- MgInAlO4 (space group R3m), -1% uniaxial strain along [1-100]: HSE06+D4 calculated E$_g$ 4.08 eV